PBEsol run on gadolinium oxyorthosilicate (space group P2₁/c, monoclinic), samarium-for-gadolinium substitution (Sm_Gd) (9-fold site), 1/8 substitution finished: lattice constant a = 9.120 Å, lattice constant b = 7.013 Å, lattice constant c = 6.721 Å, mean distance from the doped site to its 9 nearest neighbours = 2.489 Å, change in volume per atom = 0.338 %